DFT results

monoclinic HfO2, Mg-on-Hf substitution next to a Sn-on-Hf substitution, in its lowest form at each charge by HSE06 (remark: not checked against measurements) → Ω_rel for q = -2 with EF at the valence-band maximum 2.0 Å3, relaxation volume (charge state -2, electron reservoir at the CBM) 1.9 Å3, biaxial strain coefficient of the formation energy ((001) plane, tensile strain positive) in charge state -2, Fermi energy at the valence-band maximum -24 meV/%, strain derivative of the defect formation energy under uniaxial tension along [100], charge state -2, Fermi level at the VBM -84 meV/%
diamond cubic Si (Fd-3m), Au on a lattice site next to In on a lattice site, in its lowest form at each charge by r2SCAN (remark: the spin is unsure) → relaxation volume in charge state 0 14.2 Å3, slope of the defect formation energy versus biaxial strain in the (001) plane (tensile positive) for charge state 0 -109 meV/%, minimum ∂E_form/∂ε over orientations, uniaxial tension along [110] with lateral relaxation, charge state 0 -89 meV/%, highest slope of formation energy vs. tensile strain among defect orientations, uniaxial stress along [110], charge 0 -13 meV/%
α-Al2O3 (R-3c), Ca on Al's site next to interstitial Cu, in its lowest form at each charge by DD-r2SCAN (remark: not checked against measurements) → Ω_rel for q = +2 with EF at the valence-band maximum 24.4 Å3, relaxation volume (charge state +2, electron reservoir at the CBM) 40.5 Å3
ordered Hf0.5Zr0.5O2 (Pc), La-on-Zr substitution next to a Ta-on-Hf substitution, an ordered alloy, in its lowest form at each charge by HSE06 (remark: not checked against measurements) → relaxation volume in charge state 0 10.3 Å3, slope of the defect formation energy versus biaxial strain in the (001) plane (tensile positive) for charge state 0 -193 meV/%, dE_f/dε (uniaxial stress ∥ [100], tensile ε > 0, q = 0) -58 meV/%